Crystal  Symmetry  System  Functional  Remark  γ<sub>surf</sub> [J/m²]
FePt<sub>3</sub>Ni<sub>4</sub>  Immm  (010)-oriented surface, 5.6 Å slab  HSE06  doubtful: it includes the strain energy of another functional's geometry  1.90